Simulation summary

rev-vdW-DF2 run on additional H atom adsorbed on the Al-terminated (100) surface of RuAl carrying 13.6 preadsorbed H per nm², A = 1.61 nm² finished: d(H_ads–Al_surf), shortest = 1.59 Å